Computed values

| formula | symmetry | functional | result |
|---|---|---|---|
| Mg2Cu3Zn | P63/mmc | DFT-r2SCAN | average Bader volume per Mg atom 6.2 Å^3; average Bader volume per Cu atom 18.7 Å^3; average Bader volume per Zn atom 17.7 Å^3 |
| ZnRb2Br4 | P21/c, #14 | r2SCAN+rVV10 | average Bader volume per Rb atom 29.2 Å^3; average Bader volume per Zn atom 13.4 Å^3; average Bader volume per Br atom 41.4 Å^3 |
| Ca2IrGe3 | Fmmm | DFT-r2SCAN | average Bader volume per Ca atom 14.3 Å^3; average Bader volume per Ir atom 30.1 Å^3; average Bader volume per Ge atom 24.9 Å^3 |
| Mn5(HPO4)2(PO4)2·4H2O | C2/c | r2SCAN+U | average Bader volume per Mn atom 10.3 Å^3; average Bader volume per H atom 1.5 Å^3; average Bader volume per P atom 2.8 Å^3; average Bader volume per O atom 15.1 Å^3 |
| Al2MgS4 | R-3m, #166 | r2SCAN+rVV10 | average Bader volume per Mg atom 5.4 Å^3; average Bader volume per Al atom 5.4 Å^3; average Bader volume per S atom 31.9 Å^3 |
| Pd3Ge | Pnma, #62 | DFT-r2SCAN | average Bader volume per Pd atom 16.1 Å^3; average Bader volume per Ge atom 12.2 Å^3 |
| IrPdSr3O6 | C2/c, #15 | DFT-r2SCAN | average Bader volume per Sr atom 16.2 Å^3; average Bader volume per Pd atom 17.3 Å^3; average Bader volume per Ir atom 11.8 Å^3; average Bader volume per O atom 13.1 Å^3 |
| La3RhC4 | C2/m | DFT-r2SCAN | average Bader volume per La atom 22.1 Å^3; average Bader volume per Rh atom 21.2 Å^3; average Bader volume per C atom 13.8 Å^3 |
| Ir6Hf5Sc | Immm, #71 | DFT-r2SCAN | average Bader volume per Sc atom 10.0 Å^3; average Bader volume per Hf atom 12.3 Å^3; average Bader volume per Ir atom 22.6 Å^3 |
| Sr3CaNi2 | C2/m | r2SCAN+rVV10 | average Bader volume per Sr atom 34.6 Å^3; average Bader volume per Ca atom 32.3 Å^3; average Bader volume per Ni atom 34.8 Å^3 |
| Ni2Pd2Zn3 | R-3m | DFT-r2SCAN | average Bader volume per Ni atom 12.2 Å^3; average Bader volume per Pd atom 16.1 Å^3; average Bader volume per Zn atom 11.0 Å^3 |
| Pd6Sr3As4P2 | Immm, #71 | DFT-r2SCAN | average Bader volume per Sr atom 17.7 Å^3; average Bader volume per Pd atom 18.9 Å^3; average Bader volume per As atom 21.7 Å^3; average Bader volume per P atom 17.2 Å^3 |
| Cu3Pd2Sr3 | Cmcm, #63 | DFT-r2SCAN | average Bader volume per Sr atom 20.4 Å^3; average Bader volume per Pd atom 29.1 Å^3; average Bader volume per Cu atom 24.3 Å^3 |
| Cs6SI2Br2 | C2/m, #12 | r2SCAN+rVV10 | average Bader volume per Cs atom 41.7 Å^3; average Bader volume per S atom 46.1 Å^3; average Bader volume per I atom 63.6 Å^3; average Bader volume per Br atom 48.3 Å^3 |
| Y2B5 | P21/c | DFT-r2SCAN | average Bader volume per Y atom 16.1 Å^3; average Bader volume per B atom 11.0 Å^3 |
| ZnCuSrGe2 | I-4m2, #119 | DFT-r2SCAN | average Bader volume per Sr atom 18.2 Å^3; average Bader volume per Cu atom 16.1 Å^3; average Bader volume per Zn atom 15.7 Å^3; average Bader volume per Ge atom 22.9 Å^3 |